First-principles data

formula  symmetry  system  method  remark  result
amorphous GaZnO_x (Ga/Zn = 2/1)  -  O atom (bonded to 2 Ga and 1 Zn at 1.84 to 2.02 Å), defect-free, quenched sample 7  r2SCAN with semicore states  such values missed their lab check; a learned potential made the glass  quadrupole coupling C_Q of ¹⁷O 6.29 MHz
cyclo[CCCHCH(O)CHCH] adsorbed on Ir(100)  -  -  rev-vdW-DF2  -  shortest bond from adsorbate O to surface Ir 2.01 Å; shortest bond from adsorbate C to surface Ir 2.02 Å; O-C bond length within the adsorbate 1.43 Å; longest C-C bond length within the adsorbate 1.54 Å
Al-N bond cleavage of AlCl2(H2O)-NHAl(OH)2(H2O) by aqueous H2O2 on a path conserving the O-O bond of H2O2, with AlCl2(H2O)-NHAl(OH)2(H2O) a cluster model of AlN  -  3 further explicit waters, etchant at 1 mol/L, a path on which the metal first binds the new group  PBE0-D3(BJ)/SMD//B3LYP-D4  this method missed its lab check; the change with temperature is unreliable; the metal has fewer neighbors than in many solids, so may react far more easily than its film; the metal may hold too few waters; ωB97M-V's barriers on metals are below measured ones; forms with a further bridge, which can be much lower, were left out  log10 of the Eyring rate per bond in s⁻¹ (80 °C, 1 mol/L of etchant) 0.7
amorphous InZnO_x (In/Zn = 5/1)  -  O atom (bonded to 1 In and 3 Zn; 3.29 Å from the defect) at an O vacancy (charge +2; the missing O was bonded to 2 In and 1 Zn; nearest metals Zn at 2.1 Å, In at 2.5 Å, In at 2.5 Å, Zn at 2.6 Å and In at 3.4 Å)  HSE06 on r2SCAN geometries  such values missed their lab check; a learned potential made the glass  quadrupole coupling C_Q of ¹⁷O 1.18 MHz
3-layer stack of InSe in AbbA CaaC AccA stacking  -  sites lettered from the bottom, anions in capitals  optB86b-vdW  not checked against measurements; sensitive to the choice of valence shells  interlayer binding energy (per interface) 18.67 meV/Å²
In-Ga-Zn oxide (amorphous, 2:1:1 metal atomic ratio)  -  O atom (bonded to 1 In and 2 Ga; 3.84 Å from the defect) at interstitial H (charge +1; as a hydroxyl; nearest metals Ga at 2.3 Å, In at 2.6 Å, In at 2.8 Å, Ga at 3.1 Å and In at 3.2 Å)  r2SCAN  not checked against measurements; a learned potential made the glass; includes a lasting rearrangement of the glass; without the cell's charged background, about 0.2 eV higher per unit of positive charge; with the core hole its sign may differ  initial-state O 1s binding-energy shift (relative to its element's mean in the defect-free film) 0.34 eV; initial-state O 1s binding-energy shift (relative to the same atom without the defect) 0.16 eV
amorphous InZnO_x (In/Zn = 2/1)  -  O atom (of a hydroxyl; neighbours Zn at 2.05 Å (which has 4 O), In at 2.21 Å (6 O), Zn at 2.30 Å (5 O); H at 0.996 Å; 1.0 Å from the defect) at interstitial H (charge +1; as a hydroxyl; nearest metals Zn at 2.4 Å, In at 2.7 Å, In at 2.7 Å, Zn at 2.8 Å and In at 2.9 Å), 1 eV broadening, energy scale calibrated to ZnO's measured peak  LAK with a full core hole on r2SCAN geometries  not checked against measurements; a learned potential made the glass; includes a lasting rearrangement of the glass  peak cross-section of the O K-edge absorption (1st of 2 peaks) 1.13 Mb; peak cross-section of the O K-edge absorption (2nd of 2 peaks) 1.50 Mb
clean NiSi(010) slab (Miller indices referred to the Pnma cell with b shortest)  -  surface Si atom (bonded to 4 Ni and Si, and to Al of the adsorbate; 0.2 Å above the adsorbate-free surface's top heavy atom) beside intact adsorbed AlMeCl2, coverage 0.89 per nm²  PBEsol ΔSCF on r2SCAN+rVV10 geometries  its lab check passed, but had no case like this; the thin slab distorts; the surface is metastable, as it has a lower form; at best metastable, as a reacted form is lower  core-level Si 2p3/2 binding energy (from the Fermi level, calibrated to one measured line) 99.11 eV; core-level Si 2p3/2 binding-energy shift (relative to the substrate's own line) -0.65 eV
the reaction Si3H8* → SiH3SiH2* + SiH3* on Si-terminated Mo3Si(110) precovered with 5.9 I per nm²  -  1.35 nm² cell  r2SCAN+rVV10//rev-vdW-DF2  not checked against measurements; it may split as it lands; an adsorbed state may be short-lived  reaction energy (each species adsorbed separately) 0.45 eV
a single O adatom on monolayer MoSe2  -  -  PBEsol  not checked against measurements  adsorption energy from the free atom (negative if bound) -3.201 eV
bare CoSi2(111), ending in a Si-Co-Si trilayer  -  ordered monolayer of the amine C12H27N (R-NH2 → RNH2*, R = dodecyl)  rev-vdW-DF2  this kind of calculation missed its lab check; at one density or more, not every molecule is bonded to the surface  packing density with the lowest energy per molecule (out of 3.28, 4.1 and 5.47) 3.28 molecules/nm²
monoclinic HfO2  P21/c  S on O's site next to Ti on Hf's site, in its lowest form at each charge  r2SCAN  not checked against measurements  relaxation volume (charge 0) 11.7 Å³; slope of the formation energy with tensile biaxial strain in the (001) plane (charge 0) -61 meV/%; slope of the formation energy with tensile strain under uniaxial stress along [100] (charge 0) -36 meV/%
clean monoclinic ZrO2(-111) surface  -  band of the antisymmetric C-H stretch of CH3 bonded to N (the higher in wavenumber of 2 such; one mode per cell) at the reacting site after the step SiMe3(NMe2) → SiMe3* + NMe2*, 1.3 nm² cell  r2SCAN+rVV10  such values missed their lab check in r2SCAN+rVV10; the product may have lower forms  harmonic wavenumber 3067 cm-1; anharmonic wavenumber (Morse estimate) 2935 cm-1; harmonic wavenumber with D in place of H 2273 cm-1
argutite (GeO2)  -  substitutional Si on the Ge site neighboring a missing O atom, charge +1, spin 1/2, about C2v symmetry, nucleus: Si with 5 O at 1.67 to 1.76 Å, part of the defect, 3.76 Å from the atom with the most spin  HSE06  this charge is never the stable one; the isotropic part lacks core polarization  principal ²⁹Si hyperfine value (smallest in size) -2.33 MHz; principal ²⁹Si hyperfine value (middle in size) -2.45 MHz; principal ²⁹Si hyperfine value (largest in size) -5.48 MHz
Ga2O3 with an amorphous structure  -  O atom (bonded to 3 Ga at 1.87 to 1.93 Å) (the 2nd highest in coupling of 3 such), defect-free, quenched sample 8  LAK on r2SCAN geometries  such values missed their lab check; a learned potential made the glass  quadrupole coupling C_Q of ¹⁷O 3.37 MHz
amorphous InGaO_x (In/Ga = 1/2)  -  O atom (bonded to 2 In and 1 Ga; 2.34 Å from the defect) at an O vacancy holding one H (charge -1; as H on metal; the missing O was bonded to 1 In and 2 Ga; nearest metals Ga at 1.5 Å, In at 1.6 Å, Ga at 2.3 Å, Ga at 3.3 Å and In at 3.4 Å)  LAK on r2SCAN geometries  such values missed their lab check; a learned potential made the glass; metals trap two of the electrons, and in HSE06 such forms are almost never as stable as charge +1  quadrupole coupling C_Q of ¹⁷O 4.91 MHz
organosilicate glass (SiCOH) with one methyl group to three Si (modelled as Si30C10O55H30)  -  reaction Si-CH3 + H2S → Si-SH + CH4 of one molecule with one Si-CH3 bond, at one 1.84 Å bond picked for a low transition state, with the attacked Si bonded to 3 O and 1 C, and the leaving C to 3 H and 1 Si at angles of 111°, 111° and 111° to the bond  r2SCAN+rVV10  this method missed its lab check on reaction energies; the glass is a bond-switching model  reaction energy (from the free gas and the empty glass, with the by-product removed to the gas, negative if favourable) -0.65 eV
RuSi  Pm-3m  Zn migration by the vacancy mechanism, on Ru's site, paired with a vacancy of Ru  r2SCAN  -  Bader charge of Zn (in the lowest state) 0.34 e; magnetic moment of Zn (in the lowest state) 0 μB; relaxation volume (in the lowest state) -3.0 Å³; shortest Zn-Si distance (in the lowest state) 2.56 Å; shortest Zn-Ru distance (in the lowest state) 2.86 Å
N_O defect near the interface between amorphous Al2O3 and the amorphous In3GaZn2O8 beneath it  -  6.9 Å into the amorphous In3GaZn2O8 from interface 1, at a site bonded to 1 Ga + 1 In + 2 Zn  HISS  one site in one model; shallow levels aren't counted; includes a wider rearrangement of the stack; a more oxidized form may be more stable  stable charge with the Fermi level at the VBM of amorphous In3GaZn2O8 5 e; stable charge with the Fermi level at the CBM of amorphous In3GaZn2O8 -1 e
amorphous Al2O3 with 7.2 OH per nm²  -  F atom (in F5W; bonded to W) of the adsorbed product of the step O-H* + WF6 → O-WF5* + HF, coverage 0.90 per nm²  r2SCAN ΔSCF on r2SCAN+rVV10 geometries  its lab check passed, but had no case like this; one small patch, and a learned potential made the glass; the surface is metastable, as it has a lower form; the product may have lower forms; less sure, as electrons probably drifted into a level that the hole pulls down  core-level F 1s binding energy (from the vacuum level of the adsorbate-free surface, calibrated to one measured line) 690.38 eV
AlH(CH3)2 adsorbed on Al/Sc-terminated Al3Sc(111) precovered with 2.5 (MeCp) per nm²  -  2.03 nm² cell  rev-vdW-DF2  this method missed its lab check on clean surfaces; the surface itself rearranges; the layer rearranges into a higher form than its reference, and a lower one may exist; may include a further rebuilding of the surface  adsorption energy (negative if bound) -1.23 eV
dissociation of adsorbed SiH2CH3 into adsorbed SiHCH3 and H on Pt(111)  -  -  harmonic transition-state theory on r2SCAN+rVV10//rev-vdW-DF2  the same calculation in rev-vdW-DF2 missed its lab check on barriers; no saddle was found on the path; a reactant or product has no intact minimum; further bonds break past the saddle  log10 of the forward rate constant in s⁻¹ (200 °C) 12.8; log10 of the forward rate constant in s⁻¹ (300 °C) 13.0; log10 of the forward rate constant in s⁻¹ (400 °C) 13.0
InP  -  substitutional Au on the In site, charge +1, spin 3/2, about Td symmetry, nucleus: P with 1 Au at 2.45 Å and 3 In at 2.58 Å, 2.45 Å from the atom with the most spin, mean of 4 alike  HSE06  the ground state is unsure; the isotropic part lacks core polarization  isotropic ³¹P hyperfine coupling a 54.1 MHz; axial ³¹P hyperfine coupling b (A∥ = a + 2b) 29.7 MHz
GaN:In (8.33 cat%), layered hexagonal structure with the layers fixed flat  -  clamped to the wurtzite phase's (0001) plane at -1% biaxial strain, one quasi-random Ga44In4N48 cell  PBEsol  the same calculation in HSE06 missed its lab check  computed band gap (counting any defect levels) 1.82 eV